| formula | space group | case | theory | remark | result |
|---|---|---|---|---|---|
| triclinic In2Zn2MgSe6 | P1 | (100)-plane biaxial strain: -1% | revPBE0 | - | calculated Eg (direct) 2.662 eV |
| trigonal TlCaO6Br | P312 | - | MACE-MPA-0 (machine-learned potential) | - | V/N 14.2 Å³/atom |
| tetragonal NbCs2O3F | I4mm | same cell size and shape as Rb2NbO3F | r2SCAN meta-GGA | - | mean nearest-neighbor separation 2.209 angstrom; avg. NN distance at the Cs site (9 neighbors) 2.963 angstrom |
| trigonal SnGe7C4 | P3m1 | +1% strain along [11-20], no Poisson relaxation | r2SCAN meta-GGA | without LO-TO splitting | maximum zone-center phonon frequency (no LO-TO splitting) 668 cm^-1 |
| YSc2Al6 | P6/mmm | - | MS-B86bl | - | near-Fermi-level density of states (DOS, window half-width ≈ 0.2 eV) 0.394 states/eV per atom |
| hexagonal Ti5Zn | P-6m2 | - | PET-MAD-S 1.6 (machine-learned potential) | - | Voigt–Reuss–Hill shear modulus 21.60 GPa; Young's modulus E in the Hill approximation 60.19 GPa; elastic tensor component C11 122.0 GPa; elastic tensor component C12 94.57 GPa; elastic tensor component C13 56.26 GPa; elastic tensor component C33 191.9 GPa |
| tetragonal AlGa2P2Sb | I-4m2 | 1.5 GPa | PBEsol+D3(BJ) | - | V/N 22.1 Å³/atom |
| tetragonal Bi2Ca2SrBaO | I4mm | - | GGA-PBEsol | - | ΔEf -1.60 eV per atom |
| tetragonal Zn3BeSe4 | I-42m | - | LAK | doubtful: it includes the strain energy of another functional's geometry | ΔEf -0.88 eV per atom |
| In2SSe2 | R-3m | - | r2SCAN meta-GGA | - | electron effective mass 0.27 m_0 |
| ZnPbP2 | I-42d | +3% biaxial strain in the (001) plane, other dimensions held | DFT-LDA | without LO-TO splitting | maximum zone-center phonon frequency (no LO-TO splitting) 319 cm^-1 |
| Pb3Si | Pmma | - | r2SCAN meta-GGA | - | V/N 35.8 Å³/atom |